formula  symmetry  functional  coherence (tunnelling) conductivity normalised to total κL at 300 K (HSE06 + BTE) [%]  average fractional linewidth Γ/ω at T = 300 K from the HSE06 phonon BTE [%]
Mg2MnNb2O8  C2/c  Boltzmann equation in the hybrid HSE06  15.00  2.10